Simulation summary

The Si_In defect in ordered In₀.₅Ga₀.₅Sb (C222, orthorhombic) (1 in 8) was studied in r2SCAN, where its lattice parameter a equals 3.238 Å, its length of lattice vector b equals 7.883 Å, its c lattice constant equals 7.934 Å, its mean distance between the dopant and its 6 nearest neighbours equals 2.887 Å and its per-atom volume change ΔV/V_0 equals -1.081 %.

Within r²SCAN+D3(BJ), Ta2Mo2SSe7 (Cm) is found to have a lattice parameter a of 11.67 Å, a length of lattice vector b of 6.733 Å and a c lattice constant of 14.05 Å.

Si substituting for P in HfP2S6 (Fdd2) (1 in 8) was studied in r2SCAN, where its lattice parameter a equals 7.962 Å, its length of lattice vector b equals 11.51 Å, its c lattice constant equals 21.74 Å, its mean distance between the dopant and its 4 nearest neighbours equals 2.155 Å and its per-atom volume change ΔV/V_0 equals -0.172 %.

Within r2SCAN, the Mo_Cr defect in CrAu₅ (Cmmm, orthorhombic) (1 in 4) is found to have a lattice parameter a of 4.184 Å, a length of lattice vector b of 12.23 Å, a c lattice constant of 4.058 Å, a mean distance between the dopant and its 12 nearest neighbours of 2.894 Å and a per-atom volume change ΔV/V_0 of 0.648 %.